First-principles data

CCHCCCHCHCC adsorbed on Rh(100) by rev-vdW-DF2 => minimum adsorbate–surface C–Rh distance 1.98 Å, r_max(C–C), adsorbate-internal bonds 1.45 Å